DFT results

[transition-state theory on rev-vdW-DF2//r2SCAN+rVV10] bare TiN(100), MoCl5 adsorbed on a full inhibitor layer of acetylacetone (enol) (bound by Hacac → C5H7O2* + ½ H2; 3.4 per nm²), 1.78 nm² cell, gas at 10 Pa (remark: not checked against measurements; each molecule is taken to wait as the bound ion; the adsorbed precursor is ionized, so this holds only at about one per cell; with estimated vibrations): log10 θ_eq of the intact molecule at 400 °C, neglecting reactions = -0.2
[transition-state theory on rev-vdW-DF2//r2SCAN+rVV10] a-Si3N4 with 4.3 NH2/nm² and 4.3 NH/nm², bis(ethylbenzene)molybdenum adsorbed on a full inhibitor layer of acetylacetone (enol) (bound by Hacac + NH2* → C5H7O2* + NH3; 3.4 per nm²), surface cell area 1.16 nm², p = 10 Pa (remark: not checked against measurements; one patch of a glass that a learned potential made; the slab has a lower form; with estimated vibrations): log10 θ_eq of the intact molecule at 250 °C, neglecting reactions = -8.3
[transition-state theory on rev-vdW-DF2//r2SCAN+rVV10] clean (111) facet of Cu, butylamine adsorbed, surface cell area 0.88 nm², p = 10 Pa (remark: this method missed its lab check on desorption): log10 θ_eq of the intact molecule at 250 °C, neglecting reactions = -4.3
[transition-state theory on optB88-vdW//r2SCAN+rVV10] bare C54-TiSi2(001), HfCl4 adsorbed on a full inhibitor layer of acetic acid (bound by AcOH → C2H3O2* + H*; 3.2 per nm²), less one molecule per cell,, 1.57 nm² cell, gas at 10 Pa (remark: not checked against measurements; the slab has a lower form; with estimated vibrations): log10 θ_eq of the intact molecule at 250 °C, neglecting reactions = 0.0